First-principles data

At the hybrid DFT (HSE06) level, a silicon–hydrogen defect pair (Si_Al–Hᵢ) in corundum (Al₂O₃) (charge -1, spin 1/2, about C3 symmetry, nucleus: Al with 6 O at 1.88 to 1.96 Å, 3.1 Å from the atom with the most spin) (remark: the isotropic part lacks core polarization) shows an a_iso(²⁷Al) of -5.49 MHz and an axial part b of the aluminum-27 hyperfine interaction (A∥ = A_iso + 2b) of 0.78 MHz. At the PBEsol on HSE06 geometries level, O on N's site next to a vacancy of Al in wurtzite AlN in P63mc (charge 0, spin 1, about Cs symmetry, nucleus: Al with 4 N at 1.88 to 1.89 Å, 1.88 Å from the atom with the most spin, mean of 2 alike) (remark: the isotropic part lacks core polarization) shows an a_iso(²⁷Al) of -9.40 MHz and an axial part b of the aluminum-27 hyperfine interaction (A∥ = A_iso + 2b) of 0.67 MHz.